First-principles data

1. Pd-Ag-Zn compound Pd5Ag4Zn (P4/mmm): rev-vdW-DF2 density of states within about 0.2 eV of the Fermi energy 0.392 states/eV per atom
2. Y-Sc-Ir-Zn compound YScIrZn, (110)-oriented film, about 10 Å thick, with Lu for the outermost Sc: PBEsol density of states within about 0.2 eV of the Fermi energy 0.768 states/eV per atom
3. Ag-Cu-Al compound AgCu4Al3 (P3m1), (11-20) face, 4.1 Å film: HSE06 density of states within about 0.2 eV of the Fermi energy 0.341 states/eV per atom
4. niobium nitride (Nb3N2) (R-3c), (0001) face, 10.3 Å film: LDA (VWN) density of states within about 0.2 eV of the Fermi energy 0.666 states/eV per atom
5. Pd8SbTe2 (C2/m), (100) face, 21.4 Å film: PBEsol density of states within about 0.2 eV of the Fermi energy 0.433 states/eV per atom
6. Ag4Al3 (R3m), (11-20) surface, 5.8 Å film: LDA (remark: doubtful) density of states within about 0.2 eV of the Fermi energy 0.265 states/eV per atom
7. Hf-Co-Au compound Hf2CoAu (P2_1/m), (010) face, 4.2 Å film: rMS-RPBEl density of states within about 0.2 eV of the Fermi energy 0.900 states/eV per atom
8. Ni-Al compound Ni7Al (I4/mmm), (100) face, 3.5 Å film: r2SCAN+rVV10 density of states within about 0.2 eV of the Fermi energy 1.028 states/eV per atom, spin polarisation of the electronic states near the Fermi level -66.18 %, maximum atom-resolved spin moment 0.837 Bohr magnetons